Within LC-ωPBE+SOC, HfTiN$_{2}$S (I4mm, #107) is found to have a minimum optical phonon frequency ω$_{min}$ at the Γ point (imaginary modes negative) of 52.09 cm-1.
Within DFT-HSE06, Au4Ag2ZnCd (I4/mmm) is found to have a minimum optical phonon frequency ω$_{min}$ at the Γ point (imaginary modes negative) of 54.74 cm-1.
Within DFT-PBEsol, ZnAl$_{2}$SeTe$_{3}$ (P1, #1) (uniaxial strain ∥ [001]: -2.25%) is found to have a minimum optical phonon frequency ω$_{min}$ at the Γ point (imaginary modes negative) of 62.07 cm-1, an average ε$_{∞}$ of 8.314 and a long-wavelength index of refraction (isotropic average) of 2.884.
Pd$_{2}$SiGe$_{2}$ (Cm, #8) was studied in DFT-r2SCAN, where its minimum optical phonon frequency ω$_{min}$ at the Γ point (imaginary modes negative) equals 52.36 cm-1.
C4F12P2 (P-1) was studied in rVV10, where its minimum optical phonon frequency ω$_{min}$ at the Γ point (imaginary modes negative) equals 24.82 cm-1.
Within r2SCAN+D3(BJ), tetradymite-type Sb$_{2}$SeTe$_{2}$ is found to have a minimum optical phonon frequency ω$_{min}$ at the Γ point (imaginary modes negative) of 44.72 cm-1.
Within PET-OMAD-S (machine-learned potential), HfAgSn$_{2}$ (P4/mmm, #123) is found to have a minimum optical phonon frequency ω$_{min}$ at the Γ point (imaginary modes negative) of 87.32 cm-1.
Within SevenNet-l3i5 (machine-learned potential), NiRhCu$_{8}$ (P2/m, #10) is found to have a minimum optical phonon frequency ω$_{min}$ at the Γ point (imaginary modes negative) of 58.50 cm-1.